Calculated properties

[r2SCAN meta-GGA] amorphous InGaZnO4 of low density (4.75 g/cm³), O atom (bonded to 3 In and 1 Zn; 3.31 Å from the defect) at an O vacancy (charge 0; the missing O was bonded to 1 In, 1 Ga and 1 Zn; nearest metals In at 1.6 Å, Ga at 1.7 Å, Zn at 1.8 Å, In at 3.7 Å and Zn at 4.0 Å) (remark: not checked against measurements; a learned potential made the glass; with the core hole its sign may differ): ΔE_B(O 1s, initial state) with respect to the pristine-film O average = 0.04 eV, initial-state O 1s core-level shift (CLS) from the same atom's binding energy in the pristine structure = 0.04 eV